Task: estimate the DFT (r2SCAN) result for YbNiAl in P-62m (remark: metallic, and in good metals electrons carry most of the heat).
Answer: Pugh's ratio B/G 2.55, longitudinal sound velocity v_L 4.05 km/s, sound velocity v_T (shear mode) 2.05 km/s, mean sound velocity v_m 2.30 km/s, Debye temperature T_D 264 K and lower limit of lattice thermal conductivity 0.67 W m⁻¹ K⁻¹

Q: What does DFT (r2SCAN) give for Zr3Al3N (zirconium aluminum nitride) in Fd-3m (remark: metallic, and in good metals electrons carry most of the heat)?
A: The Pugh's ratio B/G is 1.53, the longitudinal sound velocity v_L is 7.12 km/s, the sound velocity v_T (shear mode) is 4.21 km/s, the mean sound velocity v_m is 4.67 km/s, the Debye temperature T_D is 546 K and the lower limit of lattice thermal conductivity is 1.3 W m⁻¹ K⁻¹.

Task: estimate the DFT (r2SCAN) result for Bi1 C2 Sc4 Si1 in P-6m2 (remark: metallic, and in good metals electrons carry most of the heat).
Answer: Pugh's ratio B/G 1.60, longitudinal sound velocity v_L 6.02 km/s, sound velocity v_T (shear mode) 3.52 km/s, mean sound velocity v_m 3.90 km/s, Debye temperature T_D 446 K and lower limit of lattice thermal conductivity 1.1 W m⁻¹ K⁻¹

Task: estimate the r2SCAN+rVV10 result for BaZnOTe in P63mc.
Answer: Pugh's ratio B/G 2.45, longitudinal sound velocity v_L 3.72 km/s, sound velocity v_T (shear mode) 1.91 km/s, mean sound velocity v_m 2.14 km/s, Debye temperature T_D 217 K and lower limit of lattice thermal conductivity 0.49 W m⁻¹ K⁻¹

Task: estimate the r2SCAN+U result for Ca5 Mn5 O24 Sr3 Ti3 in P1.
Answer: Pugh's ratio B/G 1.74, longitudinal sound velocity v_L 8.31 km/s, sound velocity v_T (shear mode) 4.74 km/s, mean sound velocity v_m 5.27 km/s, Debye temperature T_D 707 K and lower limit of lattice thermal conductivity 2.0 W m⁻¹ K⁻¹

Task: estimate the r2SCAN+rVV10 result for Cs3 Ge1 Se3 in C2/c.
Answer: Pugh's ratio B/G 1.44, longitudinal sound velocity v_L 2.52 km/s, sound velocity v_T (shear mode) 1.52 km/s, mean sound velocity v_m 1.68 km/s, Debye temperature T_D 150 K and lower limit of lattice thermal conductivity 0.28 W m⁻¹ K⁻¹

Task: estimate the DFT (r2SCAN) result for Au1 S2 Sc6 Se3 in C2/m (remark: metallic, and in good metals electrons carry most of the heat).
Answer: Pugh's ratio B/G 1.73, longitudinal sound velocity v_L 5.32 km/s, sound velocity v_T (shear mode) 3.04 km/s, mean sound velocity v_m 3.38 km/s, Debye temperature T_D 372 K and lower limit of lattice thermal conductivity 0.87 W m⁻¹ K⁻¹

Task: estimate the DFT (r2SCAN) result for Ni2AuZn in P4/mmm (remark: metallic, and in good metals electrons carry most of the heat).
Answer: Pugh's ratio B/G 2.67, longitudinal sound velocity v_L 4.66 km/s, sound velocity v_T (shear mode) 2.33 km/s, mean sound velocity v_m 2.61 km/s, Debye temperature T_D 332 K and lower limit of lattice thermal conductivity 0.95 W m⁻¹ K⁻¹

Task: estimate the DFT (r2SCAN) result for V2Ni3Pt4 intermetallic in C2/m (remark: metallic, and in good metals electrons carry most of the heat).
Answer: Pugh's ratio B/G 2.39, longitudinal sound velocity v_L 5.19 km/s, sound velocity v_T (shear mode) 2.69 km/s, mean sound velocity v_m 3.01 km/s, Debye temperature T_D 380 K and lower limit of lattice thermal conductivity 1.1 W m⁻¹ K⁻¹

Q: What does DFT (r2SCAN) give for NiAgBi2 intermetallic in P-3m1 (remark: metallic, and in good metals electrons carry most of the heat)?
A: The Pugh's ratio B/G is 2.81, the longitudinal sound velocity v_L is 3.23 km/s, the sound velocity v_T (shear mode) is 1.59 km/s, the mean sound velocity v_m is 1.78 km/s, the Debye temperature T_D is 188 K and the lower limit of lattice thermal conductivity is 0.45 W m⁻¹ K⁻¹.

Task: estimate the DFT (r2SCAN) result for Ti3CoAl2C in Fd-3m (remark: metallic, and in good metals electrons carry most of the heat).
Answer: Pugh's ratio B/G 1.61, longitudinal sound velocity v_L 8.15 km/s, sound velocity v_T (shear mode) 4.74 km/s, mean sound velocity v_m 5.26 km/s, Debye temperature T_D 664 K and lower limit of lattice thermal conductivity 1.8 W m⁻¹ K⁻¹

Task: estimate the DFT (r2SCAN) result for BaCa2Zn3 intermetallic in P4/mmm (remark: metallic, and in good metals electrons carry most of the heat).
Answer: Pugh's ratio B/G 1.74, longitudinal sound velocity v_L 3.62 km/s, sound velocity v_T (shear mode) 2.07 km/s, mean sound velocity v_m 2.30 km/s, Debye temperature T_D 227 K and lower limit of lattice thermal conductivity 0.48 W m⁻¹ K⁻¹

Task: estimate the DFT (r2SCAN) result for Al1 O4 Si1 Tl1 in Pnma.
Answer: Pugh's ratio B/G 1.85, longitudinal sound velocity v_L 4.61 km/s, sound velocity v_T (shear mode) 2.58 km/s, mean sound velocity v_m 2.88 km/s, Debye temperature T_D 347 K and lower limit of lattice thermal conductivity 0.89 W m⁻¹ K⁻¹

Q: What does DFT (r2SCAN) give for Sc6Ni5Pd in Cmmm (remark: metallic, and in good metals electrons carry most of the heat)?
A: The Pugh's ratio B/G is 2.46, the longitudinal sound velocity v_L is 5.58 km/s, the sound velocity v_T (shear mode) is 2.87 km/s, the mean sound velocity v_m is 3.21 km/s, the Debye temperature T_D is 380 K and the lower limit of lattice thermal conductivity is 0.99 W m⁻¹ K⁻¹.

Task: estimate the r2SCAN+rVV10 result for InHfTe2 (indium hafnium telluride) in P-3m1 (remark: metallic, and in good metals electrons carry most of the heat).
Answer: Pugh's ratio B/G 1.88, longitudinal sound velocity v_L 2.90 km/s, sound velocity v_T (shear mode) 1.62 km/s, mean sound velocity v_m 1.80 km/s, Debye temperature T_D 174 K and lower limit of lattice thermal conductivity 0.36 W m⁻¹ K⁻¹

Q: What does DFT (r2SCAN) give for Ta5Rh intermetallic in C2/m (remark: metallic, and in good metals electrons carry most of the heat)?
A: The Pugh's ratio B/G is 2.56, the longitudinal sound velocity v_L is 4.57 km/s, the sound velocity v_T (shear mode) is 2.32 km/s, the mean sound velocity v_m is 2.60 km/s, the Debye temperature T_D is 299 K and the lower limit of lattice thermal conductivity is 0.77 W m⁻¹ K⁻¹.